DFT results

We ran r2SCAN+rVV10 on the reaction O-AsCl2* + H2O → O-AsCl(OH)* + HCl (co-reactant's ligand exchange; following O-H* + AsCl3 → O-AsCl2* + HCl; the grafted As is bonded to one O of the surface) on α-cristobalite SiO2(101) with 4.9 single silanols per nm² (1.63 nm² cell) and found that its calculated gap of the thin slab with its surface states (before the step) is 5.24 eV, its calculated gap of the thin slab with its surface states (at the transition state) is 4.20 eV and its calculated gap of the thin slab with its surface states (after the step, with any gaseous product gone) is 5.77 eV.

When the etch step (*N)(*O)2Si(NH2) + HF(g) → (*N)(*O)SiF(NH2) + *OH (HF breaking the Si-O back bond, with a neighbouring group of the surface as the proton's relay) on a-Si2N2O slab carrying 1.7 NH2, 3.4 OH and 3.4 NH per nm² of surface (at the Si that starts bonded to O at 1.63, O at 1.64, N at 1.71 and N at 1.72 Å, whose 1.63 Å bond breaks, 1.18 nm² cell) is calculated with HSE06-D3(BJ)//r2SCAN+rVV10 (remark: one patch of a glass that a learned potential made; one site of one small amorphous model; the surface is metastable, as it has a lower form), the calculated gap of the thin slab with its surface states (before the step) is 5.19 eV, the highest occupied level of the slab (before the step, relative to vacuum) is -6.25 eV and the lowest unoccupied level of the slab (before the step, relative to vacuum) is -1.06 eV.

When the reaction O-AlMe(OiPr)* + O → O-AlMe(OCMe2)* + OH (hydrogen abstraction by a radical; following O-H* + AlMe2(OiPr) → O-AlMe(OiPr)* + CH4; the grafted Al is bonded to one O and one OH of the surface) on α-Al2O3(0001) bearing 15.3 bridging OH per nm² (hydroxylated) (1.37 nm² cell) is calculated with HSE06-D3(BJ)//r2SCAN+rVV10, the calculated gap of the thin slab with its surface states (before the step) is 5.50 eV, the highest occupied level of the slab (before the step, relative to vacuum) is -6.43 eV and the lowest unoccupied level of the slab (before the step, relative to vacuum) is -0.92 eV.

We ran r2SCAN+rVV10 on the etch step *ZrF4 + HCl(g) → *ZrF4-Cl + H (on 1 O), where Cl is shared with Zr (HCl splitting its H-Cl bond) on fluorinated m-ZrO2(-111) with F density 18.0 nm⁻² (at a site with one Zr that starts bonded to O at 1.97, O at 1.99, O at 2.24, F at 2.02, F at 2.07, F at 2.16 and F at 2.36 Å, 1.33 nm² cell) (remark: the surface is metastable, as it has a lower form) and found that its calculated gap of the thin slab with its surface states (before the step) is 4.71 eV.